First-principles data

When the Nb-Pd-Pt compound NbPd$_{2}$Pt (space group I4/mmm, tetragonal) is calculated with DFT (r2SCAN), the magnetic moment is 0.00 Bohr magnetons per atom. When the lead lutetium selenide PbLu$_{4}$Se$_{3}$ (space group I4/mmm, tetragonal) is calculated with r²SCAN+rVV10, the magnetic moment is 0.00 Bohr magnetons per atom. We ran hybrid DFT (HSE06) on Na$_{11}$La$_{3}$H$_{8}$O$_{6}$ (space group Cmmm, orthorhombic) and found that its magnetic moment is 0.00 Bohr magnetons per atom. We ran DFT (r2SCAN) on the titanium platinum boride Ti$_{5}$PtB$_{8}$ (space group P$\bar{6}$m2, hexagonal) and found that its magnetic moment is 0.00 Bohr magnetons per atom. When LiCu$_{3}$AlSbO$_{6}$ (space group P$\bar{6}$c2, hexagonal) is calculated with DFT (r2SCAN), the magnetic moment is 0.00 Bohr magnetons per atom. We ran DFT (r2SCAN) on the La-Mg-Zn compound LaMg$_{2}$Zn$_{4}$ (space group I4/mmm, tetragonal) and found that its magnetic moment is 0.00 Bohr magnetons per atom. We ran DFT (r2SCAN) on the magnesium cobalt iron oxide MgCoFeO$_{4}$ (space group Imma, orthorhombic) and found that its magnetic moment is 0.00 Bohr magnetons per atom. We ran DFT (r2SCAN) on W2NiRu (space group I4/mmm) and found that its magnetic moment is 0.00 Bohr magnetons per atom.